1. tetragonal Zn₂TiSe₄ (I4̄2m): HSE06 calculated electronic band gap 1.87 eV